DFT results

| compound | space group | case | method | remark | result |
|---|---|---|---|---|---|
| slab model of the orthorhombic Pca21 Hf0.5Zr0.5O2 (010) surface (free-standing, 6 cation layers) | - | c-axis polarization, alternating hafnium and zirconium planes, H2O uptake of 4 per 27 Å² per side | one-shot HSE06 on r2SCAN+rVV10 orbitals and geometries | not checked against measurements | ΔE vs. bulk m-phase (P21/c) and free H2O at 0 K -102.5 meV per cation; polymorph energy of the bulk from which the slab was cut, measured from the monoclinic (P21/c) bulk 66.1 meV per cation |
| Al–Cd pair (neutral atoms, isolated) | - | lowest electronic state found, relative to the separated-atom limit | scalar-relativistic LDA | not checked against measurements | interaction energy at a separation of 1.1 Å 65.40 eV; interaction energy at a separation of 1.2 Å 42.46 eV; interaction energy at a separation of 1.3 Å 28.21 eV; interaction energy at a separation of 1.4 Å 18.97 eV; interaction energy at a separation of 1.5 Å 12.79 eV; interaction energy at a separation of 1.6 Å 8.595 eV |
| interstitial Mg atom in hydrogenated amorphous silicon containing 10 at.% hydrogen | - | defect charge +2, E_F at mid-gap, mean over cells (lowest-energy site in each) | DD-PBE0 on r2SCAN geometries | not checked against measurements; a learned potential made the glass; the glass settled further in some cells | solution energy referenced to the isolated Mg atom -1.03 eV |
| Pt7Cu | Fm-3m | grain-boundary-free, perfectly rough surfaces (p = 0), orientationally averaged | PBEsol + a Boltzmann size-effect model | not checked against measurements; its bulk resistivity comes from a calculation that missed its lab check | thin-film resistivity at 295 K and 5 nm thickness 13.2 micro-ohm cm; thin-film resistivity at 295 K and 10 nm thickness 10.6 micro-ohm cm; thin-film resistivity at 295 K and 20 nm thickness 9.27 micro-ohm cm; thin-film resistivity at 295 K and 50 nm thickness 8.49 micro-ohm cm |